We ran r2SCAN+rVV10 on the etch step (*O)3SiH + HF(g) + HF(g) → (*O)3SiF + HF(g) + H2(g) (HF replacing H, with a second HF as the proton's relay) on α-cristobalite SiO2(101) with 4.9 Si-H per nm² (1.63 nm² cell) (remark: not checked against measurements) and found that its co-adsorption energy of the two reactant molecules (negative if bound) is -0.78 eV, its E(separated products) − E(separated reactants) is -1.50 eV, its energy of the adsorbed products relative to the separated reactants is -1.84 eV and its product desorption energy (total for both gas molecules) is 0.33 eV.